First-principles data

Task: estimate the r²SCAN on HSE06 geometries result for Sc on the Hf site adjacent to Si on the Hf site in ferroelectric orthorhombic hafnium oxide (charge 0, spin 1/2, about C1 symmetry, nucleus: O with 1 Si at 1.77 Å, 1 Sc at 2.57 Å and 1 Hf at 2.65 Å, with the most spin) (remark: a lower, rearranged state exists; the electron may be partly the host's own; in a test radical the isotropic part was over 25% off the all-electron value).
Answer: ¹⁷O isotropic hyperfine coupling constant -94.8 MHz and electron–nuclear dipolar coupling constant T for ¹⁷O (A∥ = A_iso + 2T) -114 MHz